Calculated properties

According to dielectric-dependent range-separated hybrid r2SCAN, an adatom of Ti on free-standing monolayer TiS3 (remark: depends on the cell's size; such values missed their lab check) has a (+2/+1) double donor level above the valence band of 0.19 eV, a (+2/+1) double donor level below the conduction band of 1.31 eV and a (+2/+1) charge transition level relative to the vacuum level of -5.83 eV.